First-principles data

We ran r2SCAN+D3(BJ) on monoclinic N (elemental nitrogen) in C2/c, monoclinic (ε_[001] = +1%, uniaxial) and found that its atomic volume is 19.9 Å^3/atom.
We ran DFT-PBEsol on tetragonal Mn-Fe-Pd compound MnFe$_2$Pd$_3$ in P4/mmm, tetragonal (remark: not the ground state; without LO-TO splitting) and found that its highest optical phonon frequency at Γ is 250 cm⁻¹.
When monoclinic zirconium titanium telluride (ZrTiTe$_4$) in P2/m, monoclinic (shear strain of +1.8% between the [010] and [100] directions) is calculated with r2SCAN+D3(BJ), the energy difference ΔE with respect to the unstrained lattice is 0.451 meV atom⁻¹ and the shear stress τ is 0.290 GPa.
We ran DFT (r2SCAN) on tetragonal Ga$_2$At$_3$ in I4$_1$/amd, tetragonal (+0.75% isotropic strain within the (110) plane) and found that its atomic volume is 38.2 Å^3/atom.
We ran hybrid DFT (HSE06) on tetragonal magnesium yttrium tin nitride (MgY$_2$SnN$_4$) in I$\bar{4}$2m, tetragonal and found that its Debye temperature (elastic) is 372.7 K.
We ran hybrid DFT (HSE06) on trigonal As$_2$O$_3$ (arsenious oxide) in P31c, trigonal (at 2.5 gigapascals) and found that its calculated bandgap is 3.87 eV. In experiments on As2O3 (monoclinic, P21/c) at ambient pressure, the band gap is 4.0 eV.
When rhombohedral titanium zirconium carbide (TiZrC$_2$) in R$\bar{3}$m, rhombohedral is calculated with DFT-PBEsol, the electron-phonon resistivity at 300 K is 15.7 μΩ cm.
We ran DFT-PBEsol on rhombohedral Au-Sn compound AuSn$_2$ in R$\bar{3}$m, rhombohedral and found that its wavenumber of the lowest-lying optical phonon at the Brillouin zone centre (negative if imaginary) is 98.97 cm⁻¹.